Simulation summary

Compound & Symmetry & Case & Method & Computed largest eigenvalue gap in the neighborhood of the Fermi level [eV] & Computed ε(lowest unoccupied) − ε(highest occupied) [eV] & Total spin magnetic moment of the cell [Bohr magnetons] & Largest local spin magnetic moment μ$_{spin}$ [Bohr magnetons] \\
\hline
Mg2TiGeO6 & R3 & neutral Mg-on-Ti antisite, 40-atom cell & HSE06 & 4.113 & 0.000 & 2 & 0.279 \\